Computed values

Crystal & Symmetry & Case & Theory & J$_{tunnel}$ at 0.3 V reverse bias [log₁₀ of A/cm²] \\
\hline
BaHgRbSb & No. 129 & donors: 5, acceptors: 5, bias: 0.3 & Kwant, on bands from HSE06 with spin-orbit coupling & 2.3 \\